First-principles data

In substituting for Pb in beta-LiPb in Pm-3m (1 in 16) was studied in AM05 (remark: doubtful: it includes the strain energy of another functional's geometry), where its substitution energy equals 0.04 eV.
Within SCAN+rVV10, a neutral Cu-on-Mg antisite in MgCuP in F-43m (24 atoms per supercell, pure elements as reference) is found to have a formation energy of 1.36 eV.
Within r²SCAN, the (010) surface plane of Cu2CdSiS3Se in Cm (15.5 Å thick layer) is found to have an electron affinity of 4.16 eV.
Within optPBE-vdW, a neutral O vacancy (site 8 of 8) in Cd4Sn5GeO16 in P-1 (26-atom host supercell) is found to have a computed widest gap near the Fermi level of 0.974 eV and a computed gap between filled and empty levels of 0.974 eV.
Within GGA-PBEsol, NiPt3Si8 in Pm-3m is found to have a bulk modulus of 155 GPa.
Within GGA-PBEsol, the (110) surface plane of Ca2MgAu in P4/mmm (7.6 Å thick layer) is found to have a surface energy of 0.67 J/m2.
A Ca-for-Sn substitution in Au5Sn in R32 (1-in-4 replacement) was studied in SG4, where its density of states within about 0.4 eV of the Fermi level equals 0.290 states/eV per atom.
The (100) surface plane of uranium oxyselenide (UOSe) in P4/nmm (3.8 Å thick layer) was studied in r²SCAN (remark: doubtful: it includes the strain energy of another functional's geometry), where its surface energy equals 0.35 J/m2.
HfCo2Ni2Ga3 in P-4m2 was studied in TM, where its density of states within about 0.4 eV of the Fermi level equals 0.709 states/eV per atom.
Within PET-OMAD-S (machine-learned potential), CuZrP2 in P4/nmm is found to have an elastic constant C44 of 68.35 GPa, a Poisson's ratio (Hill average) of 0.276, a longitudinal speed of sound in a polycrystal of 6.049 km/s, a transverse speed of sound in a polycrystal of 3.364 km/s and an elastic Debye temperature of 456.6 K.
Within MS-PBEl, the (001) surface plane of Sr2Au in Pnnm (9.0 Å thick layer) (remark: doubtful: it includes the strain energy of another functional's geometry) is found to have a surface energy of 0.50 J/m2.
Li5CrCl8 in Cmmm was studied in PBEsol+SOC, where its largest spin moment on one atom equals 2.858 μB and its largest orbital moment on one atom, in size equals 0.021 μB.
Bi substituting for S in MgCd5STe5 in P3m1 (1 in 4) was studied in DD-RSH-CAM, where its net spin moment of the cell equals 1 μB and its largest spin moment on one atom equals 0.311 μB.
Within optPBE-vdW, the (10-10) surface plane of Hf2Co3Ge in P63/mmc (12.9 Å thick layer) is found to have a work function of 4.24 eV.
Within r²SCAN, a (100) film of CaCo2Si2 (roughly 10 Å in thickness, outermost Co sites occupied by Zn) is found to have a density of states within about 0.2 eV of the Fermi level of 0.545 states/eV per atom.
Within HSE, the (110) surface plane of NiO2F in C2221 (11.9 Å thick layer) (remark: doubtful) is found to have an electron affinity of 5.68 eV.